HSE06 run on chalcopyrite In0.5Ga0.5Sb, (110)-oriented surface, outermost layer Sb, subsurface InGa, from the bulk band edges finished: ionization potential (IP) = 4.80 eV
HSE06 run on Ag2CdGeTeSe3 (space group Cm, #8), (110)-oriented surface, outermost layer half a plane of Cd, subsurface Se, from the bulk band edges finished: ionization potential (IP) = 5.75 eV